Computed values

With r2SCAN, with a whole hole, we obtain for cobalt blue (CoAl2O4) an absorption cross-section at the first O K-edge peak with a full core hole of 1.642 Mb, a position of the lowest-energy peak in the oxygen K-edge X-ray absorption spectrum calculated with a full 1s core hole of 538.97 eV, an O K-edge E0 (first inflection, FCH) of 531.9 eV and an O K-edge XANES main peak position with a full core hole of 539.0 eV.
Calculations on NaCaMnO4 in Cmcm with r2SCAN, with a whole hole yield an absorption cross-section at the first O K-edge peak with a full core hole of 0.913 Mb, a position of the lowest-energy peak in the oxygen K-edge X-ray absorption spectrum calculated with a full 1s core hole of 529.7 eV, an O K-edge E0 (first inflection, FCH) of 529.1 eV and an O K-edge XANES main peak position with a full core hole of 529.7 eV.